Simulation summary

Ru2AuAl3 (P4/mmm), on the lattice of Ru2CuAl3 by HSE06 => density of electronic states g(E) within roughly 0.2 eV on either side of the Fermi level 0.167 states/eV per atom